First-principles data

## [TiO(H3SiO4)2(OH)2]2- in aqueous media, square pyramidal, singlet, ligand bound by 2 O, protonated at O ×6; ligand, in any protonation state: silicate
ωB97M-V/SMD//B3LYP-D4 with 12 explicit outer waters results
total IAO charge of the explicit outer hydration shell: -0.32 e

## [WOCl(OH)4]2- in aqueous media, octahedral, doublet
ωB97M-V/SMD//B3LYP-D4 with 12 explicit outer waters results
total IAO charge of the explicit outer hydration shell: -0.56 e

## aqueous [Au(SO4)(OH)(H2O)2], square planar, singlet, ligand bound by 1 sulfuryl O; ligand, in any protonation state: sulfate
ωB97M-V/SMD//B3LYP-D4 with 12 explicit outer waters results
total IAO charge of the explicit outer hydration shell: 0.23 e

## [VF4(OH)(H2O)]⁻ in aqueous solution, octahedral, doublet
ωB97M-V/SMD//B3LYP-D4 with 12 explicit outer waters results
total IAO charge of the explicit outer hydration shell: -0.06 e

## [Ge(C2O4)3]2- in aqueous media, octahedral, singlet, ligand bound by 6 carboxyl O; ligand, in any protonation state: oxalate
ωB97M-V/SMD//B3LYP-D4 with 12 explicit outer waters results
total IAO charge of the explicit outer hydration shell: -0.32 e

## [ZnBr2(H2O)2] dissolved in water, tetrahedral, singlet
ωB97M-V/SMD//B3LYP-D4 with 12 explicit outer waters results
remark: a structure keeps a stray imaginary mode
total IAO charge of the explicit outer hydration shell: 0.21 e

## [Pd(SO4)2(H2O)2]2- in aqueous media, square planar, singlet, ligand bound by 2 sulfuryl O; ligand, in any protonation state: sulfate
ωB97M-V/SMD//B3LYP-D4 with 12 explicit outer waters results
total IAO charge of the explicit outer hydration shell: -0.27 e

## aqueous [GeOF2]²⁻, trigonal pyramidal, singlet
ωB97M-V/SMD//B3LYP-D4 with 12 explicit outer waters results
total IAO charge of the explicit outer hydration shell: -0.60 e

## [MoOCl2(OH)3]2- in aqueous media, octahedral, doublet
ωB97M-V/SMD//B3LYP-D4 with 12 explicit outer waters results
total IAO charge of the explicit outer hydration shell: -0.50 e

## [Sn(H2PO4)2(H2O)] dissolved in water, trigonal pyramidal, singlet, ligand bound by 2 phosphoryl O, protonated at phosphoryl O ×4; ligand, in any protonation state: phosphate
ωB97M-V/SMD//B3LYP-D4 with 12 explicit outer waters results
total IAO charge of the explicit outer hydration shell: 0.25 e

## aqueous-phase [Pb(NH3)2(H2O)3]2+, square pyramidal, singlet
ωB97M-V/SMD//B3LYP-D4 with 12 explicit outer waters results
total IAO charge of the explicit outer hydration shell: 0.36 e

## [ReO3(C6H5O2)(H2O)] dissolved in water, octahedral, singlet, ligand bound by 1 phenolic O and 1 phenolic OH, protonated at coordinated phenolic O; ligand, in any protonation state: catecholate
ωB97M-V/SMD//B3LYP-D4 with 12 explicit outer waters results
remark: a species often fell apart among outer waters
total IAO charge of the explicit outer hydration shell: 0.27 e

## [WO(C6H6O7)(OH)(H2O)] dissolved in water, octahedral, doublet, ligand bound by 1 alcohol OH and 2 carboxyl O, protonated at carboxyl O and coordinated alcohol O; ligand, in any protonation state: citrate
ωB97M-V/SMD//B3LYP-D4 with 12 explicit outer waters results
total IAO charge of the explicit outer hydration shell: 0.26 e